We ran ωB97M-V//ωB97X-D3(BJ) on gaseous InBr3(C2H4) (name: tribromo(ethylene)indium) and found that its Br 4p share of the orbital emptied by vertical ionization is 99 % and its root-mean-square radius of the orbital emptied by vertical ionization is 1.9 Å.
When YCu2Si2 (I4/mmm) is calculated with DFT-r2SCAN (remark: not checked against measurements), the ballistic conductance per area (across the (001) plane) is 0.483 ×10¹⁵ S/m², the ballistic conductance per area (across the (100) plane) is 0.460 ×10¹⁵ S/m², the ballistic conductance per area (across the (110) plane) is 0.434 ×10¹⁵ S/m², the ballistic conductance per area (across the (101) plane) is 0.467 ×10¹⁵ S/m², the ballistic conductance per area (across the (111) plane) is 0.441 ×10¹⁵ S/m² and the ballistic conductance per area (mean over all planes) is 0.469 ×10¹⁵ S/m².
We ran DFT-r2SCAN on an O atom (bonded to 2 In and 1 Ga; 3.19 Å from the defect) at an O vacancy (charge 0; the missing O was bonded to 3 In and 1 Ga; nearest metals In at 1.6 Å, In at 2.2 Å, In at 2.5 Å, Ga at 2.6 Å and Zn at 3.4 Å) in amorphous InGaZnO4 of low density (4.75 g/cm³) (remark: such values missed their lab check; a learned potential made the glass) and found that its quadrupole coupling C_Q of ¹⁷O is 4.82 MHz and its field-gradient asymmetry η is 0.74.
When the P_Si–B_Si complex in β-silicon nitride (charge 0, C1 symmetry, local vibrational mode: the 6th highest of 6, in a phonon gap) is calculated with DFT-r2SCAN (remark: may lie within the host's longitudinal optical band), the share of the mode's kinetic energy (on the defect's B) is 0.22, the share of the mode's kinetic energy (on an N 1.64 Å from the defect's P) is 0.13, the share of the mode's kinetic energy (on an N 1.67 Å from the defect's P) is 0.09, the share of the mode's kinetic energy (on the defect's P) is 0.05, the share of the mode's kinetic energy (on an N 1.56 Å from the defect's B) is 0.03 and the share of the mode's kinetic energy (on a nearby Si) is 0.03.
When a 4-atom Sn cluster on bare MgO(100) (unreacted with the surface) is calculated with DFT-PBEsol (remark: the same calculation in r2SCAN+rVV10 missed its lab check; the flat form isn't level), the energy of the heaped or upright form less the flat-lying form is 1.62 eV.
When an O atom (bonded to 3 In and 1 Ga; 3.94 Å from the defect) at interstitial H (charge -1; as H on metal; nearest metals In at 1.8 Å, Ga at 2.1 Å, In at 2.3 Å, Ga at 3.3 Å and In at 3.4 Å) in amorphous indium-gallium oxide (1:1 In:Ga) is calculated with DFT-r2SCAN (remark: such values missed their lab check; a learned potential made the glass; usually not the lowest form at this charge; the sign means little, as η is near 1), the quadrupole coupling C_Q of ¹⁷O is -1.85 MHz and the field-gradient asymmetry η is 0.92.
When a free-standing (011) film of 8 cation layers cut from polar orthorhombic (Pca21) ZrO2 (polar axis c, with 1 H2O taken up on each face per 38 Å² cell) is calculated with r2SCAN+rVV10 (remark: not checked against measurements; it may have no barrier to the lower form; only metastable), the mean bond length in cation layer 7 (counted from the polarization's positive face) is 2.137 Å and the mean bond length in cation layer 8 (counted from the polarization's positive face) is 2.102 Å.
We ran ωB97M-V/SMD//B3LYP-D4 on the aqueous reaction of HF with SiF3-OB(OH)2 (a model cluster for borosilicate glass) that breaks the Si–O bond (with 3 extra explicit water molecules and 1 M etchant, via an associative route) (remark: this method missed its lab check) and found that its Gibbs energy of the fourth transition state relative to the separated reactants (Si-O breaks, 25 °C) is 8.3 kJ/mol and its Gibbs energy of the product complex relative to the separated reactants (25 °C) is -15.1 kJ/mol.